DFT results

Formula	Symmetry	Case	Theory	Remark	Result
MoSeTe	Pm, monoclinic	atomically thin sheet, 1 layer	PBE+D3(BJ)	-	average nearest-neighbor distance 2.606 Å; vertical distance between the top and bottom atoms 10.44 Å; lattice parameter a 3.314 Å; b-axis lattice constant 6.177 Å
IrSi2	Fm-3m, cubic	-	DFT (PBEsol)	-	atomic volume 15.2 Å^3/atom
GaIn2AsP2	Cc, monoclinic	-	DFT (PBE)	doubtful: it includes the strain energy of another functional's geometry	ΔHf -0.27 eV/atom
W3MoTe8	Pm	neutral Te vacancy (site 8 of 8), 24-atom cell, from the pure elements	PBE+D3(BJ)	-	E_f 2.51 eV
(100) Ga2AlN3 surface	Imm2, orthorhombic	4.7 Å film	SevenNet-l3i5 (machine-learned potential)	-	γ_surf 1.91 J m⁻²
(10-11) ilmenite-type lithium niobate surface	R-3, rhombohedral	17.3 Å film	HSE06@PBE	-	ionization energy 8.60 eV
(010) Sn2Pb3S5 surface	C2/m, monoclinic	6.3 Å film	DFT (PBE)	-	work function φ 3.86 eV
ordered GeS0.25Te0.5Se0.25	Pm, monoclinic	-	rVV10	-	calculated E_gap 0.72 eV
ZnMg5S6	Cmmm, orthorhombic	V(Mg) (q = 0) defect (site 3 of 3), 24-atom cell, from the pure elements	rSCAN	doubtful: it includes the strain energy of another functional's geometry	E_f 5.66 eV
ordered Sc0.4In0.2Al0.4N	R-3m, rhombohedral	Mg(Sc) defect, 16.7% Mg	DFT (PBEsol)	-	lattice parameter a 3.080 Å; unit-cell parameter c 37.54 Å; ⟨d⟩ from the doped site to its 6 NNs 2.212 Å; relative change in volume per atom -0.610 %
HfY3	Imm2, orthorhombic	-	DFT (PBEsol)	-	atomic volume 28.0 Å^3/atom
NbZn3	-	(111) film, about 9 Å thick	r2SCAN meta-GGA	-	near-Fermi-level density of states (DOS, window half-width ≈ 0.2 eV) 0.622 states/eV per atom
rhombohedral bismuth(III) selenide	R-3m, rhombohedral	atomically thin sheet, 2 layers	r²SCAN+D4	-	ionization energy 5.76 eV
ordered Sc0.5Al0.5N	Pmmn, orthorhombic	-	DFT-LDA	doubtful	average high-frequency dielectric constant 8.058
(110) zinc-blende titanium carbide surface	F-43m, cubic	8.3 Å film	DFT (PBE)	-	electron affinity 2.97 eV
(010) SnTiO4 surface	Cmmm, orthorhombic	13.3 Å film	r2SCAN meta-GGA	-	ionization energy 7.68 eV
lead selenide	Cmcm, orthorhombic	atomically thin sheet, 1 layer	DFT-LDA	doubtful: the k-points may have missed a band edge, or a crossing of bands	ionization energy 4.75 eV
ordered Hf0.5Zr0.5O2	Cmmm, orthorhombic	-	HSE06 hybrid DFT	-	calculated Eg (direct) 5.290 eV
Ta2VMoO6	R3	-	r²SCAN+rVV10	doubtful: it includes the strain energy of another functional's geometry	ΔHf -2.42 eV/atom
(001) rock-salt magnesium sulfide surface	-	5.2 Å film	DFT (PBEsol)	-	γ_surf 0.45 J m⁻²
MoAl5	P6322	Si substituting for Al (site 2 of 3), 1 in 30	r2SCAN meta-GGA	-	substitution energy E_sub 0.69 eV
CdZn4S4Se	Cm	neutral Cd-on-Zn antisite (site 3 of 4), 30-atom cell	HSE06@PBE	-	calculated largest Eg near the Fermi energy 1.586 eV; calculated electronic gap between occupied and empty levels 1.586 eV
Mg5Hg3	P63/mcm	neutral Hg-on-Mg antisite (8-fold site), 32-atom cell, Mg-rich	PBE+D3(BJ)	doubtful: it includes the strain energy of another functional's geometry	E_f 0.94 eV
YBe2N2Br	P-6m2, hexagonal	-	LAK	doubtful	near-Fermi-level density of states (DOS, window half-width ≈ 0.4 eV) 0.194 states/eV per atom